First-principles data

At the DFT (PBE) level, hexagonal Ta5Si3 (P63/mcm) shows a formation energy per atom of -0.51 eV atom⁻¹. Experiment gives Ta5Si3 (tetragonal, I4/mcm) a formation enthalpy of -334.7 kJ/mol, or -0.4336 eV/atom (298 K).
At the DFT (r2SCAN) level, Co1 F6 Ge1 (R3̄, no. 148) shows a calculated minimum direct energy gap of 2.02 eV.
According to DFT (r2SCAN), Re1 V6 W1 (P4/mmm, no. 123) has a modulus of elasticity in shear of 47.5 GPa and an elastic modulus of 134 GPa.
At the DFT (r2SCAN) level, KCuCoO3 (C2/c) shows a ρ of 4.20 g cm⁻³ and a cohesion energy of 4.16 eV atom⁻¹.
At the r2SCAN+rVV10 level, H2 Na4 O3 (I4/mmm, no. 139) shows an atomic volume of 12.5 Å³/atom.
At the DFT (r2SCAN) level, La1 Ni1 Pt4 (P6̄m2, no. 187) shows a ρ of 15.17 g cm⁻³, a cohesion energy of 5.97 eV atom⁻¹ and a total density of states (TDOS) at EF of 0.69 per eV per atom.
At the r2SCAN+rVV10 level, cubic CdO2 (Pa-3) shows a magnetic moment of 0.00 μB per atom.
According to hybrid DFT (HSE06), H2 K2 O11 S3 (C2, no. 5) has a calculated band gap of 7.37 eV.